We ran r2SCAN+rVV10 on Ta2Nb2Mn [I4/mmm] and found that its electronic DOS in a window of about ±0.2 eV centered on the Fermi energy is 0.772 states/eV per atom.
When Ti2Se3 [P21/m] is calculated with GAM (remark: doubtful: it includes the strain energy of another functional's geometry), the E_f is -0.65 eV per atom.
When V(Y)[0] (site 1 of 2) in LaY3Te4 [Cmmm] (pure-element reservoirs, 48-atom supercell) is calculated with rev-vdW-DF2 (remark: doubtful: it includes the strain energy of another functional's geometry), the formation enthalpy is 0.49 eV.
We ran DD-r2SCANH on POF [P21] and found that its calculated largest energy gap near the Fermi level is 7.590 eV and its calculated energy separation between the highest filled and lowest empty states is 7.590 eV.
When KErTe2 [R-3m] is calculated with BEEF-vdW, the magnetic moment is 0.71 μB/atom.
We ran r2SCAN on LaCe2Fe3Ge9 [Fmm2] and found that its average distance from La to its 17 nearest neighbors is 3.287 Å.
We ran PBEsol on a (001)-oriented orthorhombic antiperovskite Ba3GeO surface (3.7 Å thick film) and found that its E_vac − E_VBM is 2.26 eV.
We ran rVV10 on a freestanding sheet of Ti2SbTe2 [R-3m] (1 ML) and found that its E_f is -0.40 eV per atom.
We ran r2SCAN on Zr3Ni4Si4 [Immm] and found that its unit cell dimension a is 3.856 Å, its lattice constant b is 6.368 Å and its unit cell dimension c is 12.69 Å.
We ran HSEsol on V(B)[0] in In2BPAs2 [Imm2] (30-atom supercell) and found that its electronic DOS in a window of about ±0.4 eV centered on the Fermi energy is 0.270 states/eV per atom.
We ran MS2 on the (001) surface of rock-salt NaCl [Fm-3m] (8.4 Å film) and found that its surface energy is 0.20 J m⁻². Experimentally, it has a surface energy of 0.3 J/m² ((001) face, extrapolated to 0 K, cleavage or contact angle).
We ran r2SCAN on Cd substituting for Zn in Mg2ZnSb2 [P3m1] (1 in 9) and found that its ΔE_sub is -0.08 eV.